Relaxed structures from a DFT study of these cases:
- a (111) superlattice of perovskite CaTiO3 and CaZrO3; 3 and 1 cation planes in turn, stress-free
- perovskite CaZrO3; stress-free

They can include metastable forms, forms that only their symmetry keeps from distorting, and reference structures, such as a clean host or a free molecule. Many lattices were held, and may come from another functional. Learned potentials proposed many of the starting structures, and made any amorphous part.

A crystal, started in the perovskite structure (Ca4Ti3ZrO12), loosely relaxed in PBEsol with the lattice free:
{"group": "P-1", "cell": {"a": 5.387, "b": 9.457, "c": 9.479, "alpha": 71.39, "beta": 89.91, "gamma": 89.9}, "sites": [["Ca", "2i", 0.0077, 0.8944, 0.3598], ["Ca", "2i", 0.0133, 0.4034, 0.8417], ["Ca", "2i", 0.4882, 0.148, 0.1107], ["Ca", "2i", 0.4901, 0.6493, 0.5939], ["O", "2i", 0.0817, 0.3834, 0.3686], ["O", "2i", 0.0928, 0.8882, 0.8519], ["O", "2i", 0.1923, 0.3676, 0.0844], ["O", "2i", 0.2086, 0.6651, 0.3766], ["O", "2i", 0.2097, 0.1779, 0.8709], ["O", "2i", 0.2109, 0.8757, 0.5799], ["O", "2i", 0.2893, 0.1244, 0.337], ["O", "2i", 0.2915, 0.6269, 0.8201], ["O", "2i", 0.2917, 0.4173, 0.624], ["O", "2i", 0.306, 0.9202, 0.1331], ["O", "2i", 0.4042, 0.6456, 0.1136], ["O", "2i", 0.4201, 0.1351, 0.6139], ["Ti", "1f", 0.5, 0, 0.5], ["Ti", "1g", 0, 0.5, 0.5], ["Ti", "2i", 0.002, 0.7526, 0.7447], ["Ti", "2i", 0.499, 0.7508, 0.2508], ["Zr", "1a", 0, 0, 0], ["Zr", "1e", 0.5, 0.5, 0]]}

A crystal, started in the perovskite structure (Ca4Ti3ZrO12), relaxed in PBEsol with the lattice free:
{"group": "P2_1/c", "cell": {"a": 9.414, "b": 5.518, "c": 9.367, "beta": 109.89}, "sites": [["Ca", "4e", 0.1418, 0.0472, 0.3822], ["Ca", "4e", 0.3784, 0.5486, 0.6209], ["O", "4e", 0.0827, 0.0292, 0.8213], ["O", "4e", 0.1331, 0.6976, 0.0805], ["O", "4e", 0.1814, 0.2085, 0.127], ["O", "4e", 0.336, 0.7122, 0.8751], ["O", "4e", 0.376, 0.2093, 0.9171], ["O", "4e", 0.4168, 0.5227, 0.1633], ["Ti", "2d", 0.5, 0, 0.5], ["Ti", "4e", 0.2521, 0.0009, 0.7487], ["Zr", "2a", 0, 0, 0]]}

A crystal, started in the perovskite structure (Ca4Ti3ZrO12), relaxed in r2SCAN+rVV10 with the lattice free:
{"group": "P2_1/c", "cell": {"a": 9.432, "b": 5.521, "c": 9.387, "beta": 109.86}, "sites": [["Ca", "4e", 0.1413, 0.0459, 0.3816], ["Ca", "4e", 0.3788, 0.5469, 0.6211], ["O", "4e", 0.0837, 0.0281, 0.8221], ["O", "4e", 0.1325, 0.6972, 0.081], ["O", "4e", 0.1811, 0.2084, 0.1278], ["O", "4e", 0.3364, 0.7124, 0.8747], ["O", "4e", 0.3764, 0.2096, 0.9168], ["O", "4e", 0.4162, 0.5219, 0.1627], ["Ti", "2d", 0.5, 0, 0.5], ["Ti", "4e", 0.2522, 0.0011, 0.7485], ["Zr", "2a", 0, 0, 0]]}

A crystal, started in the perovskite structure (Ca4Ti3ZrO12), relaxed in LDA with the lattice free:
{"group": "P2_1/c", "cell": {"a": 9.32, "b": 5.473, "c": 9.269, "beta": 109.92}, "sites": [["Ca", "4e", 0.1423, 0.0496, 0.3826], ["Ca", "4e", 0.378, 0.5513, 0.6205], ["O", "4e", 0.0813, 0.0309, 0.8195], ["O", "4e", 0.1337, 0.6967, 0.0791], ["O", "4e", 0.1831, 0.2077, 0.1269], ["O", "4e", 0.3349, 0.7112, 0.8751], ["O", "4e", 0.3761, 0.2081, 0.9183], ["O", "4e", 0.4179, 0.5236, 0.1645], ["Ti", "2d", 0.5, 0, 0.5], ["Ti", "4e", 0.2523, 0.0008, 0.7488], ["Zr", "2a", 0, 0, 0]]}
